Computed values

Al in place of one Ti atom 1.0 Å below the Si-terminated C49-TiSi2(021) surface, axes a < c < b, Al relaxes off the site / rev-vdW-DF2 (remark: the real surface would probably be partly covered by its own adatoms) / perpendicular height of aluminum measured from the outermost atoms of the clean surface -0.24 Å / displacement Δr of Al from its nominal lattice site 0.85 Å / distance from the aluminum atom to its nearest silicon neighbor 2.48 Å / Al Bader charge 1.45 e / Δr_max (host atoms) 0.19 Å